We ran r²SCAN on Zn at an interstitial site (Zn(i)) in ordered Hf0.5Zr0.5O2 in #4 (an ordered alloy) and found that its nearest-neighbour distance dNN of Zn (neighbour: O), charge 0 is 1.99 Å.